First-principles data

Co3Al3Si (R-3m), neutral Si vacancy, 28-atom cell, from the pure elements; HSE06 hybrid DFT (remark: doubtful: it includes the strain energy of another functional's geometry); E_f 3.31 eV